Calculated properties

When a C atom (in C3H6O2; bonded to 2 O and C, and to C of the surface) of reacted EtCOOH (turned into C4H9O2 (with CH3 from the slab, on Si)) on α-cristobalite SiO2(101) with 2.4 OSiMe3 and 2.4 OH per nm² (coverage 0.61 per nm²) is calculated with PBEsol ΔSCF on r²SCAN+rVV10 geometries (remark: its lab check passed, but had no case like this; one of several forms of this termination; other products may be lower), the C 1s BE (vs. E_vac of the adsorbate-free surface, one-point calibration to experiment) is 292.58 eV. We ran HISS on interstitial H near the interface of HfO2/SiO2 on Si(001) (0.2 Å into the amorphous SiO2 from interface 1, the upper (001) face of Si against SiO2, bonded to 2 Si at charge +1, bonded to 1 Si at charge -1, Fermi level at the VBM of Si, against H2 molecules) (remark: one site in one model; not checked against measurements) and found that its defect formation energy E_f for q = 0 is 1.16 eV and its defect formation energy E_f for q = -1 is 2.15 eV.